## NiAl (nickel monoaluminide) [P-6m2, no. 187]
DFT (r2SCAN) results
average DOS within approximately ±0.2 eV of the Fermi level: 0.356 states/eV per atom
mean magnitude of the group velocity on the Fermi surface: 6.506 10⁵ m/s